r2SCAN+rVV10 run on ThRh (Pm-3m, No. 221), (210) face (remark: perhaps lowered by a distortion) finished: surface energy = 1.30 J m-2